DFT results

NiFeTeO6 [P42nm] | r2SCAN+U | net moment: 0.0 μB/atom
Hf2Fe2CoIrAl2 [P-4m2] | r2SCAN | net moment: 0.0 μB/atom
Cs2IrOCl5 [Cmcm] | r2SCAN+rVV10 | net moment: 0.0 μB/atom
Rb2EuBr5 [Pnma] | r2SCAN+rVV10 | net moment: 0.8 μB/atom
CaRuO3 [R-3c] | r2SCAN | net moment: 0.4 μB/atom
Zr4TaZn3 [P4/mmm] | r2SCAN | net moment: 0.0 μB/atom
CsKCoCl4 [P2_1/m] | r2SCAN+U+rVV10 | net moment: 0.0 μB/atom
Ca2CoIr2 [Immm] | r2SCAN | net moment: 0.0 μB/atom
Mo2Co3Ir3 [Pm] | r2SCAN | net moment: 0.0 μB/atom
Yb2MgReO6 [P2_1/c] | r2SCAN | net moment: 0.1 μB/atom
Gd6IrCl11 [C2/m] | r2SCAN+rVV10 | net moment: 0.0 μB/atom
Rb3Ba2UO6 [C2/m] | r2SCAN+U | net moment: 0.1 μB/atom
Cu4FeGe2S7 [C2] | r2SCAN | net moment: 0.0 μB/atom
CsHg2VBr8 [P-1] | r2SCAN+rVV10 | net moment: 0.0 μB/atom
CdWSbO6 [P4_2nm] | r2SCAN+U | net moment: 0.0 μB/atom
AgMoTeO6 [P-31c] | r2SCAN | net moment: 0.0 μB/atom
SrYMg2 [P4/mmm] | r2SCAN | net moment: 0.0 μB/atom
NaPbPdO4 [C2/c] | r2SCAN | net moment: 0.0 μB/atom
Y6NiS4 [Cmcm] | r2SCAN | net moment: 0.1 μB/atom
KMgPu2Cl8 [P2/m] | r2SCAN+rVV10 | net moment: 0.9 μB/atom
ZnFe2(SO4)4·14H2O [P-1] | r2SCAN+U+rVV10 | net moment: 0.0 μB/atom
Co3Pd2Ga8 [Cmmm] | r2SCAN | net moment: 0.0 μB/atom
HfNbMnCo [F-43m] | r2SCAN | net moment: 0.3 μB/atom
LaY2Ag3 [P4/mmm] | r2SCAN | net moment: 0.0 μB/atom